Y3Cu7Zn2 (C2/m), Zr at the Y position (ZrY) (16-fold site), substitution level 1/9 | GGA-PBEsol | substitution energy 0.40 eV
TiAgIn (C2/m) | GGA-PBEsol (remark: without LO-TO splitting) | highest-frequency Γ mode without LO–TO splitting 237 cm-1
YMn4Al8 (I4/mmm), neutral vacancy on the Mn sublattice (VMn), 26-site supercell, all Δμ = 0 relative to the elemental phases | GGA-PBEsol | formation enthalpy 1.86 eV
Al4P2AsSb (P3m1), (11-20) surface, 6.0 Å film | r²SCAN | electron affinity (EA) 4.41 eV
MgCd4S3Te2 (I-4m2) | GGA-PBEsol | volume 28.0 Å³/atom
ZnNi2Se4 (I41/amd), Ga at the Zn position (GaZn), substitution level 1/4 | PET-OMat-S (machine-learned potential) | substitution energy -0.04 eV
Ti12Al4C7P (P-6m2), far configuration | HSE | near-Fermi-level density of states (DOS, window half-width ≈ 0.4 eV) 0.238 states/eV per atom
TiV5Sb2 (P-4m2), neutral vacancy on the vanadium sublattice (v(V)) (site 1 of 2), supercell of 32 atoms | r²SCAN | average outward displacement of the defect's nearest neighbors 0.025 Å | greatest distance moved by any host atom 0.081 Å
BaAu2Ga2 (I4/mmm), (100) facet, film thickness 4.5 Å | r²SCAN | mean nearest-neighbour distance 2.749 Å | film thickness (nucleus to nucleus) 2.596 Å | shortest interatomic distance 2.583 Å
Sc2Ni3Zn (P63/mmc), Mg at the Sc position (MgSc), substitution level 1/12 | HSE | near-Fermi-level density of states (DOS, window half-width ≈ 0.4 eV) 0.433 states/eV per atom
B8As3P5 (Cm) | MS1 | enthalpy of formation -0.36 eV per atom
A15 Mo3Ir, Bi at the Mo position (BiMo), substitution level 1/24 | HSE | near-Fermi-level density of states (DOS, window half-width ≈ 0.4 eV) 0.789 states/eV per atom
PtCu4 (I4/m) | PET-OMAD-S (machine-learned potential) | volume 12.2 Å³/atom
ScPd4Ga2Al (R-3m), (10-10) surface, 6.3 Å film | HSE | calculated E_gap 0.00 eV
Pd5Al6 (C2/m), (010) facet, film thickness 12.6 Å | r²SCAN | vacuum work function 4.69 eV
Ga5P4Sb (Cm) | HSE | volume 21.9 Å³/atom
SrMg4Ga2 (Cmmm), (100) facet, film thickness 6.8 Å | optB88-vdW | vacuum work function 3.74 eV
Ba2CaS3 (P-3m1), Sb at the S position (SbS) (next to 3 Ba and 3 Ca), substitution level 1/12 | GGA-PBEsol | calculated largest Eg near the Fermi energy 0.806 eV | calculated energy gap between occupied and unoccupied states 0.000 eV
Ir4CuAl5 (P4/mmm), (101) facet, film thickness 8.8 Å | GGA-PBEsol | vacuum work function 4.30 eV
Zr4ZnIn (C2/m), (110) facet, film thickness 7.2 Å | HSE | calculated E_gap 0.00 eV
Ag2Ga2S3Te (C2), Pb at the Ga position (PbGa), substitution level 1/8 | r²SCAN | total magnetic moment per cell 1 μB | highest spin moment of any atom 0.155 μB
LaNiSb (P63/mmc), (11-20) facet, film thickness 6.5 Å | GGA-PBEsol (remark: doubtful: the gap is so narrow that the bands may be crossed or inverted) | calculated minimum direct energy gap 0.161 eV
Sc3SiSe, (100) slab, thickness t ≈ 15 Å (ordered-cell indices), Ga substitution at the outermost Sc sites | GGA-PBEsol | near-Fermi-level density of states (DOS, window half-width ≈ 0.2 eV) 0.777 states/eV per atom
TaNbCN (P3m1), Cl at the N position (ClN) (site 3 of 3), substitution level 1/12 | r²SCAN | near-Fermi-level density of states (DOS, window half-width ≈ 0.4 eV) 0.358 states/eV per atom